HSE06, on r2SCAN+rVV10's cells run on hexagonal tungstic oxide (space group P6₃) finished: HSE06 band gap change under 1% in-plane tensile strain = -324 meV
r2SCAN+rVV10 run on Ca2SnI3 (space group R-3m) finished: bulk modulus B = 17 GPa
r2SCAN run on cubic germanium(II) iodide (space group Fd-3m) finished: magnetization M = 0.0 μB per atom
r2SCAN run on orthorhombic LuGa₃O₆ (space group Aea2) finished: magnetization M = 0.0 μB per atom
r2SCAN+rVV10 run on tetragonal ScAgSb₂ (space group P4/nmm) finished: formation energy = -0.5 eV/atom
r2SCAN run on monoclinic Ag₂HfGeO₅ (space group P2₁/c) finished: formation energy = -1.9 eV/atom
r2SCAN run on tetragonal Sc₂PtAl (space group P4/mmm) finished: mass density = 7.03 g/cm^3, cohesive energy (E_coh) = 5.24 eV/atom, density of states at the Fermi level = 0.34 per eV per atom
r2SCAN run on KWN2 (space group I-42d) finished: calculated bandgap = 0.0 eV
r2SCAN run on Th2COSe (space group P3m1) finished: formation energy = -2.2 eV/atom
LAK run on hexagonal NaCaP (space group P-62m) finished: magnetization M = 0.0 μB per atom
r2SCAN+rVV10 run on monoclinic Ag₂ZnCoS₃ (space group Cc) finished: mass density = 5.37 g/cm^3, formation energy with respect to competing phases = 166 meV atom⁻¹, cohesive energy (E_coh) = 3.52 eV/atom
r2SCAN+U+rVV10 run on monoclinic CuFe(CO₃)₂ (space group C2) finished: V/N = 10 Å³ per atom
HSE06 run on suolunite (Ca₂Si₂O₅(OH)₂·H₂O) finished: calculated bandgap = 7.1 eV
r2SCAN run on orthorhombic Ca₂Cu₅N₃ (space group Pmmm) finished: V/N = 14 Å³ per atom
r2SCAN run on trigonal FeIr₃Al₂ (space group P-3m1) finished: magnetization M = 0.7 μB per atom
r2SCAN run on orthorhombic NaYV₂O₆ (space group Pmn2₁) finished: mass density = 4.92 g/cm^3, formation energy with respect to competing phases = 53 meV atom⁻¹, cohesive energy (E_coh) = 6.05 eV/atom, density of states at the Fermi level = 0.32 per eV per atom